Computed values

CCSD(T)//ωB97X-D3(BJ) run on gas-phase dissociative electron attachment e⁻ + iBu → iPr + CH2⁻, parent molecule: isobutyl radical (remark: not checked against measurements) finished: thermochemical threshold energy at 0 K = 3.45 eV
B2GP-PLYP-D3(BJ)//ωB97X-D3(BJ) run on the gas-phase dissociative ionization e⁻ + LuBr3 → LuBr2 + Br⁺ + 2 e⁻ (remark: not checked against measurements) finished: thermochemical threshold energy at 0 K = 16.21 eV
r2SCAN-D4//ωB97X-D3(BJ) run on gas-phase electron-impact dissociative ionization WCl3Br2 + e⁻ → Cl⁺ + WCl2Br2 + 2e⁻ (remark: not checked against measurements) finished: thermochemical threshold energy at 0 K = 15.89 eV
r2SCAN-D4//ωB97X-D3(BJ) run on reaction MoFCl5(g) + e⁻ → MoFCl4(g) + Cl⁻(g) (remark: not checked against measurements) finished: thermochemical threshold energy at 0 K = -1.82 eV
r2SCAN-D4//ωB97X-D3(BJ) run on the gas-phase dissociative ionization e⁻ + Rh(hfac)(C2H4)2 → Rh(hfac)(C2H4)⁺ + C2H4 + 2 e⁻, hfac: hexafluoroacetylacetonato (remark: not checked against measurements) finished: thermochemical threshold energy at 0 K = 9.77 eV
ωB97M-V//ωB97X-D3(BJ) run on the gas-phase dissociative ionization e⁻ + NbF5(AsH3) → NbF5⁺ + AsH3 + 2 e⁻ (remark: not checked against measurements) finished: thermochemical threshold energy at 0 K = 13.58 eV
PBE0-D3(BJ)//ωB97X-D3(BJ) run on gas-phase dissociative ionization e⁻ + BMeI → BMe⁺ + I + 2 e⁻ (remark: not checked against measurements) finished: thermochemical threshold energy at 0 K = 11.34 eV
CCSD(T)//ωB97X-D3(BJ) run on gas-phase dissociative electron attachment e⁻ + MoO2(NMe2) → MoO2⁻ + NMe2 (remark: not checked against measurements; some of this molecule's thresholds have a large triples correction) finished: thermochemical threshold energy at 0 K = 1.96 eV
B2GP-PLYP-D3(BJ)//ωB97X-D3(BJ) run on gas-phase dissociative electron attachment e⁻ + ZnMe(SiH3) → ZnMe + SiH3⁻ (remark: not checked against measurements) finished: thermochemical threshold energy at 0 K = 1.68 eV
ωB97M-V//ωB97X-D3(BJ) run on the gas-phase dissociative ionization e⁻ + WOF4(OMe2) → WOF4⁺ + Me2O + 2 e⁻ (remark: not checked against measurements) finished: thermochemical threshold energy at 0 K = 13.77 eV
PBE0-D3(BJ)//ωB97X-D3(BJ) run on gas-phase dissociative ionization e⁻ + GaCl2(dmae) → GaCl2 + dmae⁺ (rearranged) + 2 e⁻, dmae: 2-dimethylaminoethoxo (remark: not checked against measurements) finished: thermochemical threshold energy at 0 K = 9.55 eV
B2GP-PLYP-D3(BJ)//ωB97X-D3(BJ) run on reaction WO2Br2(g) + e⁻ → WO2Br(g) + Br⁻(g) (remark: not checked against measurements) finished: thermochemical threshold energy at 0 K = 0.92 eV
CCSD(T)//ωB97X-D3(BJ) run on gas-phase dissociative ionization e⁻ + AlH2(NEtMe) → AlH(NEtMe)⁺ + H + 2 e⁻ (remark: not checked against measurements) finished: thermochemical threshold energy at 0 K = 9.91 eV
B2GP-PLYP-D3(BJ)//ωB97X-D3(BJ) run on gas-phase ion-pair formation e⁻ + Cu(acac)(N2) → Cu(acac)⁻ + N2⁺ + e⁻, acac: acetylacetonato (remark: not checked against measurements) finished: thermochemical threshold energy at 0 K = 16.14 eV
CCSD(T)//ωB97X-D3(BJ) run on the gas-phase ion-pair formation e⁻ + CF3CH2CH3 → CH3CHCF3⁺ + H⁻ + e⁻, parent molecule: 1,1,1-trifluoropropane (remark: not checked against measurements) finished: thermochemical threshold energy at 0 K = 12.43 eV
CCSD(T)//ωB97X-D3(BJ) run on dissociative electron attachment to gas-phase Sn(NH2)4 forming NH2⁻ and Sn(NH2)3 (remark: not checked against measurements) finished: thermochemical threshold energy at 0 K = 2.49 eV